r2SCAN+rVV10 predicts that rhombohedral InS6Ta3 in R32 has a density of 6.40 g/cm³, a cohesive energy of 5.76 eV/atom and a states at Fermi level of 0.415 per eV per atom.
r2SCAN+rVV10 predicts that orthorhombic Al6CsN4O4Rb in C222 has a volume of 12.5 Å³/atom.
the study of adsorption in BEEF-vdW (on RPBE's structures) predicts that the (001) surface of Tl3Ni6S8 in Amm2 (slab: large) has a spread of the adsorption energy of H over BEEF-vdW's ensemble of 0.14 eV, a spread of the adsorption energy of CO over BEEF-vdW's ensemble of 0.09 eV and a spread of the adsorption energy of H less that of CO over BEEF-vdW's ensemble of 0.19 eV.
hybrid DFT (HSE06) gives hexagonal Ga3Ge3HNa4O13 in P6_3 a calculated least direct gap of 3.56 eV and a calculated band gap with spin-orbit coupling of 3.54 eV.